DFT results

PtTa (P4/nmm), +3% biaxial strain in the (100) plane
functional: r2SCAN+D3(BJ)
average volume per atom: 16.8 Å³/atom

BiIn₄PSb₂ (R3m)
functional: DFT-r2SCAN
average volume per atom: 33.5 Å³/atom

AlAu₂Zn (P4/mmm)
functional: r2SCAN+SOC
average volume per atom: 15.7 Å³/atom

Cd₄GeO₈Sn (C2/m), +1.5% biaxial strain in the (010) plane
functional: MACE-MPA-0 (machine-learned potential)
average volume per atom: 14.1 Å³/atom